Crystal	System	Method	Slab HOMO energy vs. vacuum before reaction [eV]	Slab LUMO energy relative to vacuum before the reaction step [eV]	Energy of the slab's highest occupied state with respect to vacuum after reaction and desorption of any gaseous byproduct [eV]	E_LUMO of the reacted slab vs. vacuum (any gas-phase product removed) [eV]
(101) surface of α-cristobalite SiO₂ with 4.9 Q³ silanols per nm²	reaction O-SiH2I* + H → O-SiH2* + HI (ligand's removal by a hydrogen atom; following O-H* + SiH2I2 → O-SiH2I* + HI; the grafted Si is bonded to one O of the surface), simulation box cross-sectional area: 1.63 nm2	r2SCAN+rVV10	-7.12	-1.46	-5.40	-2.87